First-principles data

SiO₂(amorphous)/HfO₂(largely crystalline) with a layer of 75% Ba–25% Yb mixed oxide / r²SCAN (remark: a learned potential made the glass) / threshold shift -1.179 V / added thickness 2.938 Å / energy per cation from its crystalline oxide -1.099 eV
SiO₂(amorphous)/HfO₂(largely crystalline) with a layer of 75% Sn–25% Li mixed oxide / r²SCAN (remark: a learned potential made the glass) / threshold shift -0.307 V / added thickness 2.293 Å / energy per cation from its crystalline oxide 0.380 eV
amorphous SiO2/largely crystalline HfO2 with an oxide layer of 75% P and 25% Pr / r²SCAN (remark: a learned potential made the glass) / threshold shift -0.481 V / added thickness 3.619 Å / energy per cation from its crystalline oxide -0.947 eV
amorphous SiO2/largely crystalline HfO2 with an oxide layer of 50% Mg and 50% U / r²SCAN (remark: a learned potential made the glass) / threshold shift -0.366 V / added thickness 2.813 Å / energy per cation from its crystalline oxide 0.257 eV
amorphous SiO2/largely crystalline HfO2 with an oxide layer of Pb / r²SCAN (remark: a learned potential made the glass) / threshold shift -0.876 V / added thickness 3.101 Å / energy per cation from its crystalline oxide -0.447 eV
SiO₂(amorphous)/HfO₂(largely crystalline) with a layer of 50% La–50% Th mixed oxide / r²SCAN (remark: a learned potential made the glass) / threshold shift -0.472 V / added thickness 3.063 Å / energy per cation from its crystalline oxide -0.008 eV
SiO₂(amorphous)/HfO₂(largely crystalline) with a layer of 50% Ba–50% Te mixed oxide / r²SCAN (remark: a learned potential made the glass) / threshold shift -1.042 V / added thickness 3.346 Å / energy per cation from its crystalline oxide -1.113 eV
SiO₂(amorphous)/HfO₂(largely crystalline) with a layer of 75% Dy–25% Nb mixed oxide / r²SCAN (remark: a learned potential made the glass) / threshold shift -0.320 V / added thickness 2.732 Å / energy per cation from its crystalline oxide -0.075 eV
amorphous SiO₂/predominantly crystalline HfO₂ with an oxide layer of strontium at 10.9×10¹⁴ cations/cm² / r²SCAN (remark: a learned potential made the glass; this method failed its lab check) / threshold shift -1.608 V / added thickness 3.806 Å / energy per cation from its crystalline oxide -0.891 eV
SiO₂(amorphous)/HfO₂(largely crystalline) with a layer of 75% Ti–25% Sr mixed oxide / r²SCAN (remark: a learned potential made the glass) / threshold shift -0.443 V / added thickness 2.456 Å / energy per cation from its crystalline oxide -0.286 eV
SiO₂(amorphous)/HfO₂(largely crystalline) with a layer of 50% Gd–50% Y mixed oxide / r²SCAN (remark: a learned potential made the glass) / threshold shift -0.500 V / added thickness 2.609 Å / energy per cation from its crystalline oxide -0.080 eV
SiO₂(amorphous)/HfO₂(largely crystalline) with a layer of 50% Al–50% Ta mixed oxide / r²SCAN (remark: a learned potential made the glass) / threshold shift 0.101 V / added thickness 2.634 Å / energy per cation from its crystalline oxide 0.337 eV
SiO₂(amorphous)/HfO₂(largely crystalline) with a layer of 75% Mo–25% Gd mixed oxide / r²SCAN (remark: a learned potential made the glass) / threshold shift -0.372 V / added thickness 4.042 Å / energy per cation from its crystalline oxide -0.247 eV
SiO₂(amorphous)/HfO₂(largely crystalline) with a layer of 50% B–50% In mixed oxide / r²SCAN (remark: a learned potential made the glass) / threshold shift -0.071 V / added thickness 2.265 Å / energy per cation from its crystalline oxide 0.216 eV
SiO₂(amorphous)/HfO₂(largely crystalline) with a layer of 50% Li–50% Ta mixed oxide / r²SCAN (remark: a learned potential made the glass) / threshold shift -0.584 V / added thickness 2.127 Å / energy per cation from its crystalline oxide -0.300 eV
amorphous SiO2/largely crystalline HfO2 with an oxide layer of 75% Ba and 25% Sr / r²SCAN (remark: a learned potential made the glass) / threshold shift -1.369 V / added thickness 2.965 Å / energy per cation from its crystalline oxide -1.360 eV
a-SiO₂/largely crystalline HfO₂ with a mixed CaO_x–MgO_x layer (50% Ca, 50% Mg, dose 10.9×10¹⁴ cations/cm²) / r²SCAN (remark: a learned potential made the glass; this method failed its lab check) / threshold shift -1.000 V / added thickness 2.675 Å / energy per cation from its crystalline oxide -0.243 eV
SiO₂(amorphous)/HfO₂(largely crystalline) with a layer of 50% Tb–50% W mixed oxide / r²SCAN (remark: a learned potential made the glass) / threshold shift -0.208 V / added thickness 3.497 Å / energy per cation from its crystalline oxide -0.129 eV
SiO₂(amorphous)/HfO₂(largely crystalline) with a layer of 75% Rb–25% Y mixed oxide / r²SCAN (remark: a learned potential made the glass) / threshold shift -1.668 V / added thickness 2.801 Å / energy per cation from its crystalline oxide -1.460 eV
SiO₂(amorphous)/HfO₂(largely crystalline) with a layer of 75% Ba–25% Eu mixed oxide / r²SCAN (remark: a learned potential made the glass) / threshold shift -1.198 V / added thickness 3.008 Å / energy per cation from its crystalline oxide -1.212 eV
SiO₂(amorphous)/HfO₂(largely crystalline) with a layer of 75% Al–25% Sc mixed oxide / r²SCAN (remark: a learned potential made the glass) / threshold shift 0.098 V / added thickness 1.987 Å / energy per cation from its crystalline oxide 0.401 eV
amorphous SiO2/largely crystalline HfO2 with an oxide layer of 50% Be and 50% Ga / r²SCAN (remark: a learned potential made the glass) / threshold shift 0.030 V / added thickness 1.609 Å / energy per cation from its crystalline oxide 0.483 eV
amorphous SiO2/largely crystalline HfO2 with an oxide layer of 50% Gd and 50% Yb / r²SCAN (remark: a learned potential made the glass) / threshold shift -0.424 V / added thickness 2.588 Å / energy per cation from its crystalline oxide 0.010 eV
SiO₂(amorphous)/HfO₂(largely crystalline) with a layer of 75% Ba–25% Dy mixed oxide / r²SCAN (remark: a learned potential made the glass) / threshold shift -1.202 V / added thickness 2.964 Å / energy per cation from its crystalline oxide -1.113 eV
SiO₂(amorphous)/HfO₂(largely crystalline) with a layer of 50% Ba–50% Nb mixed oxide / r²SCAN (remark: a learned potential made the glass) / threshold shift -0.804 V / added thickness 3.203 Å / energy per cation from its crystalline oxide -1.066 eV
amorphous SiO₂/predominantly crystalline HfO₂ with an oxide layer of titanium at 10.9×10¹⁴ cations/cm² / r²SCAN (remark: a learned potential made the glass; this method failed its lab check) / threshold shift -0.198 V / added thickness 3.652 Å / energy per cation from its crystalline oxide 0.143 eV
amorphous SiO2/largely crystalline HfO2 with an oxide layer of 75% Ta and 25% Nb / r²SCAN (remark: a learned potential made the glass) / threshold shift -0.196 V / added thickness 3.336 Å / energy per cation from its crystalline oxide 0.142 eV
SiO₂(amorphous)/HfO₂(largely crystalline) with a layer of 75% Ag–25% Sr mixed oxide / r²SCAN (remark: a learned potential made the glass) / threshold shift -1.051 V / added thickness 2.067 Å / energy per cation from its crystalline oxide -0.328 eV
SiO₂(amorphous)/HfO₂(largely crystalline) with a layer of 75% Al–25% Ge mixed oxide / r²SCAN (remark: a learned potential made the glass) / threshold shift 0.224 V / added thickness 2.140 Å / energy per cation from its crystalline oxide 0.363 eV
amorphous SiO2/largely crystalline HfO2 with an oxide layer of 75% Y and 25% Ta / r²SCAN (remark: a learned potential made the glass) / threshold shift -0.205 V / added thickness 2.724 Å / energy per cation from its crystalline oxide -0.103 eV
SiO₂(amorphous)/HfO₂(largely crystalline) with a layer of 75% In–25% Ho mixed oxide / r²SCAN (remark: a learned potential made the glass) / threshold shift -0.193 V / added thickness 2.417 Å / energy per cation from its crystalline oxide 0.260 eV
SiO₂(amorphous)/HfO₂(largely crystalline) with a layer of 50% Ce–50% Te mixed oxide / r²SCAN (remark: a learned potential made the glass) / threshold shift -0.607 V / added thickness 3.345 Å / energy per cation from its crystalline oxide 0.174 eV